First-principles data

Calculations on WRuCuAl (Pmmm) with DFT (PBEsol) yield a density of states N(E) averaged over approximately E_F ± 0.2 eV of 0.479 states/eV per atom and a mean carrier speed at the Fermi energy of 5.055 10⁵ m/s.